Simulation summary

We ran HISS on extra H atom at an interstitial site near the amorphous La₂O₃/amorphous SiO₂ interface (site in a-SiO₂ at 2.4 Å from interface no. 1, bound to 1 O in the +1 state and to 1 Si in the -1 state) (remark: one site in one model; a metastable level in HSE06; includes a wider rearrangement of the stack; not converged with the cell's size; the same calculation in HSE06 missed its lab check) and found that its E(0/-1) − EV, with EV of amorphous La₂O₃ is 2.15 eV.